Computed values

crystal	symmetry	functional	remark	ΔHf [eV atom⁻¹]	lab value
Ni3Au2AgBi2	Amm2	DFT (PBEsol)	-	0.19	-
Ca3Ti2O7	I4/mmm	r2SCAN+rVV10	doubtful: it includes the strain energy of another functional's geometry	-3.47	Ca3Ti2O7 (Cmc21): formation enthalpy = -3950.5 kJ/mol (298 K)
CuIrCoSn	F-43m	SevenNet-0 (machine-learned potential)	-	0.02	-
PbGe5Se8	C2/m	rVV10	-	-0.21	-
CoPtIr2Si5	P3m1	HSE06 hybrid DFT	doubtful: it includes the strain energy of another functional's geometry	-0.43	-
IrPtNi2Al4	I4mm	r2SCAN-L	-	-0.78	-
YNbS4	C2/c	MACE-MPA-0 (machine-learned potential)	-	-1.26	-
Ba3Sc2Bi4	C2/m	r2SCAN meta-GGA	-	-1.02	-
PbZnSe2	I-42d	r2SCAN meta-GGA	doubtful: it relaxed to a cell whose proportions differ from the given one's by over 8%	-0.60	-
RbRhS2	R-3m	HSE06 hybrid DFT	doubtful: it includes the strain energy of another functional's geometry	-0.91	-
ordered Sn3.5Si0.5Pb3	R3m	DFT-LDA	doubtful: it includes the strain energy of another functional's geometry	0.21	-
Sn4N2TeSe	P-6m2	SCAN	doubtful: it includes the strain energy of another functional's geometry	0.35	-